Calculated properties

- bare non-crystalline InGaZnO<sub>4</sub>, Ga atom (in C2H6Ga; bonded to 2 C, and to 2 O of the surface) of reacted GaMe3 (split into C2H6Ga (on O) and CH3 (on Ga)), 0.86 nm⁻² coverage: PBEsol ΔSCF on r2SCAN+rVV10 geometries (remark: not checked against measurements; one small patch, and a learned potential made the glass; other products may be lower) Ga 2p3/2 core-level shift with respect to Ga bound to 3 C in gaseous Ga(CH3)3 -0.27 eV